Task: estimate the r²SCAN0 result for Ba₃OS₂ (P3̄m1) (ordering with P3m1 symmetry, 33% of pairs unlike) (remark: doubtful: it includes the strain energy of another functional's geometry).
Answer: energy measured from that of the P3̄m1 ordering with an unlike-pair fraction of 33% 0.001 meV per atom